## hcp Re (P6$_{3}$/mmc, No. 194)
DFT (r2SCAN) results
D(E) averaged from about 0.2 eV below to about 0.2 eV above E$_{F}$: 0.802 states/eV per atom
Fermi-surface average of v$_{F}$: 5.713 10⁵ m/s
melting point: 2777 K
experimental value: melting point 3180 °C (approximate)

## PtTe (P63/mmc)
AM05 results
remark: doubtful
D(E) averaged from about 0.2 eV below to about 0.2 eV above E$_{F}$: 0.604 states/eV per atom
Fermi-surface average of v$_{F}$: 5.881 10⁵ m/s

## LiLaSnP$_{2}$ (Pmmm, No. 47)
WC results
D(E) averaged from about 0.2 eV below to about 0.2 eV above E$_{F}$: 0.293 states/eV per atom

## WMoMnB$_{2}$ (Cmmm, No. 65), -2.25% equibiaxial strain in (001)
DFT-PBEsol results
D(E) averaged from about 0.2 eV below to about 0.2 eV above E$_{F}$: 0.560 states/eV per atom
spin polarisation in the vicinity of the Fermi level: 18.97 %
largest atomic spin magnetic moment: 1.658 μB
energy relative to the unstrained structure: 18.17 meV per atom
average in-plane stress (tensile positive): -12.11 GPa

## CrTe2, sheet, +2% uniaxial strain in its plane, at right angles to a shortest lattice vector
DFT-PBEsol results
D(E) averaged from about 0.2 eV below to about 0.2 eV above E$_{F}$: 0.637 states/eV per atom
spin polarisation in the vicinity of the Fermi level: 70.87 %
largest atomic spin magnetic moment: 2.616 μB
uniaxial stress as force per unit width (positive for tension): 0.656 N/m

## CuCdPb2O4 (P4mm)
r2SCAN+rVV10 results
D(E) averaged from about 0.2 eV below to about 0.2 eV above E$_{F}$: 0.230 states/eV per atom

## CrMnTe$_{2}$ (P4/mmm, No. 123)
DFT (r2SCAN) results
D(E) averaged from about 0.2 eV below to about 0.2 eV above E$_{F}$: 0.280 states/eV per atom
Fermi-surface average of v$_{F}$: 6.495 10⁵ m/s
spin polarisation in the vicinity of the Fermi level: 92.16 %
largest atomic spin magnetic moment: 4.460 μB

## BaSrCr$_{2}$O$_{6}$ (Fm$\bar{3}$m, No. 225), +2% equibiaxial strain in (001)
vdW-DF2 results
D(E) averaged from about 0.2 eV below to about 0.2 eV above E$_{F}$: 0.751 states/eV per atom
largest atomic spin magnetic moment: 1.698 μB

## Co2CuAl2 (R3m)
DFT-PBEsol results
D(E) averaged from about 0.2 eV below to about 0.2 eV above E$_{F}$: 0.776 states/eV per atom
spin polarisation in the vicinity of the Fermi level: -50.02 %
largest atomic spin magnetic moment: 1.658 μB
direction-averaged Drude plasma frequency: 5.224 eV
in-plane Drude plasma frequency: 5.253 eV
Drude plasma frequency for light polarized along c: 5.167 eV

## Ag$_{2}$FBr (Amm2, No. 38), at 12 gigapascals
optB88-vdW results
D(E) averaged from about 0.2 eV below to about 0.2 eV above E$_{F}$: 0.039 states/eV per atom

## Ag$_{3}$Au$_{2}$InSn$_{2}$ (Pm, No. 6)
DFT-PBEsol results
D(E) averaged from about 0.2 eV below to about 0.2 eV above E$_{F}$: 0.310 states/eV per atom

## VNbSi2 (Pmmm)
DFT-PBE results
D(E) averaged from about 0.2 eV below to about 0.2 eV above E$_{F}$: 0.640 states/eV per atom
Fermi-surface average of v$_{F}$: 4.956 10⁵ m/s